Computed values

Formula, Symmetry, Method, Formation energy [eV/atom], lab value
rhombohedral Rb3Ac3NpSe8, R-3m, r2SCAN+rVV10, -1.97, -
TeBrO3F5, P21/c, r2SCAN+rVV10, -1.25, -
monoclinic indium(III) telluride (In2Te3), C2/m, r2SCAN+rVV10, -0.34, "In2Te3 (β, F-43m): formation enthalpy = -199 kJ/mol"
cubic silver tetracyanoborate (AgBC4N4), P-43m, r2SCAN, 0.30, -
tetragonal BaCu6Sn2, P4/mmm, r2SCAN, -0.10, -
Fr6Zn2O5, Cm, r2SCAN+rVV10, -1.35, -
NASICON-type KSn2(PO4)3, -, r2SCAN, -2.29, -
monoclinic C10H10AuClN2S2, C2/c, r2SCAN+rVV10, -0.09, -